| Formula | Case | Method | Remark | Result |
|---|---|---|---|---|
| Se-site-doped 2H-MoSe2 (P63/mmc) with an atomic ratio Te/(Se + Te) of 2.08% (6.7×10²⁰ cm⁻³) | layered bulk, periodic dopants (q = 0), undoped r2SCAN+rVV10 cell, w/o SOC | r2SCAN on r2SCAN+rVV10 geometries | the same calculation in HSE06 missed its lab check | calculated ΔE_g on doping (host-like band edges) -0.018 eV |
| C-substituted BP (F-43m, P-site dopant fraction 6.25%, dopant concentration 2.7×10²¹ cm⁻³) | periodic dopants in charge state q = 0, undoped lattice parameters from r2SCAN, w/o SOC | TASK on r2SCAN geometries | the same calculation in HSE06 missed its lab check | calculated ΔE_g on doping (host-like band edges) 0.015 eV |
| InGaZnO4 in the R3m structure with 11.1% Sc occupancy of the Zn positions (dopant density 1.4×10²¹ cm⁻³) | layered Ga/Zn ordering, periodically repeated neutral impurities, r2SCAN lattice of the pure host crystal, spin-orbit coupling not included | LAK on r2SCAN geometries | the same calculation in HSE06 missed its lab check | calculated ΔE_g on doping (host-like band edges) 0.191 eV |
| HfS2 (P-3m1) with N on 2.08% of the S sites (6.2×10²⁰ cm⁻³) | bulk layered crystal, periodic array of neutral dopants, at the undoped r2SCAN+rVV10 lattice, no spin-orbit coupling | TASK on r2SCAN+rVV10 geometries | the same calculation in HSE06 missed its lab check | calculated ΔE_g on doping (host-like band edges) 0.093 eV |
| P-4m2 GaAlAs2 doped with 1.4×10²¹ cm⁻³ Be (12.5% of the Ga sites) | ordered alloy, periodic dopants in charge state q = 0, undoped lattice parameters from r2SCAN, w/o SOC | LAK on r2SCAN geometries | the same calculation in HSE06 missed its lab check | calculated ΔE_g on doping (host-like band edges) 0.057 eV |
| InP (space group F-43m) doped with 3.1×10²⁰ cm⁻³ C occupying 1.56% of the In sublattice | neutral dopants repeated periodically, r2SCAN-rVV10 lattice constants of the undoped host, site symmetry 3m, SOC neglected | r2SCAN | not checked against measurements; another form is close in energy, and other methods may prefer it; other states lie between the host-like edges | calculated ΔE_g on doping (host-like band edges) -0.182 eV |
| tin-doped diamond (Fd-3m, 3.12% of C sites substituted, 5.5×10²¹ cm⁻³) | periodic dopants in charge state q = 0, undoped lattice parameters from r2SCAN, w/o SOC | HSE06 on r2SCAN geometries | this method missed its lab check; other states lie between the host-like edges | calculated ΔE_g on doping (host-like band edges) -0.785 eV |
| rutile GeO2 (P42/mnm) with Mo on 6.25% of the Ge sites (2.2×10²¹ cm⁻³) | periodic array of neutral dopants, at the undoped r2SCAN lattice, no spin-orbit coupling | HSE06 on r2SCAN geometries | not checked against measurements; other states lie between the host-like edges | calculated ΔE_g on doping (host-like band edges) 0.303 eV; calculated bandgap from the top of the filled bands to the bottom of the empty bands in the doped cell, on the sampled k-mesh 1.940 eV |
| InP (F-43m) with Tl on 1.56% of the In sites (3.1×10²⁰ cm⁻³) | periodic array of neutral dopants, at the undoped r2SCAN+rVV10 lattice, no spin-orbit coupling | LAK on r2SCAN geometries | the same calculation in HSE06 missed its lab check | calculated ΔE_g on doping (host-like band edges) -0.044 eV |
| Si3Ge:Te (P-4m2, [Te] = 3.8×10²⁰ cm⁻³, 1.04% of Si sites) | ordered alloy host, neutral periodic dopants, site surrounded by 2 Si and 2 Ge, undoped r2SCAN lattice kept, Wyckoff site symmetry mm2, no SOC | HSE06 on r2SCAN geometries | this method missed its lab check; another form is close in energy, and other methods may prefer it; its carriers are neither clearly free nor bound | calculated ΔE_g on doping (host-like band edges) -0.031 eV |
| Zn2SnO4 (P4122) with Ti replacing 6.25% of the Zn atoms, i.e. 1.5×10²¹ Ti atoms per cm³ | periodic neutral impurity centers of point group 2, first coordination shell of 6 O, pristine r2SCAN lattice vectors, non-SOC calculation | TASK on r2SCAN geometries | the same calculation in HSE06 missed its lab check | calculated ΔE_g on doping (host-like band edges) 0.047 eV |
| cubic In2O3 (Ia-3) doped with 1.9×10²¹ cm⁻³ Se (4.17% of the O sites) | periodic dopants in charge state q = 0, undoped lattice parameters from r2SCAN, w/o SOC | HSE06 on r2SCAN geometries | this method missed its lab check; other states lie between the host-like edges | calculated ΔE_g on doping (host-like band edges) 0.218 eV |
| AlSb (space group F-43m) doped with 5.4×10²⁰ cm⁻³ Cd occupying 3.12% of the Al sublattice | non-SOC calculation, ordered array of charge-neutral dopants, undoped r2SCAN+rVV10 cell parameters | TASK on r2SCAN geometries | the same calculation in HSE06 missed its lab check | calculated ΔE_g on doping (host-like band edges) -0.072 eV |
| GaN:Cl (P6_3mc, N_Cl = 6.1×10²⁰ cm⁻³, substitutional on 1.39% of the N sublattice) | periodic dopants in charge state q = 0, undoped lattice parameters from r2SCAN, w/o SOC | r2SCAN | the same calculation in HSE06 missed its lab check | calculated ΔE_g on doping (host-like band edges) -0.026 eV |
| SiGe (space group F-43m) doped with 3.7×10²⁰ cm⁻³ Be occupying 1.56% of the Si sublattice | ordered alloy, periodic dopants in charge state q = 0, undoped lattice parameters from r2SCAN, w/o SOC | r2SCAN | the same calculation in HSE06 missed its lab check | calculated ΔE_g on doping (host-like band edges) -0.067 eV |
| anatase TiO2 (I41/amd) with a 6.25% Sb fraction on the Ti sublattice (1.8×10²¹ cm⁻³) | periodic dopants in charge state q = 0, undoped lattice parameters from r2SCAN, w/o SOC | TASK on r2SCAN geometries | the same calculation in HSE06 missed its lab check | calculated ΔE_g on doping (host-like band edges) 0.256 eV |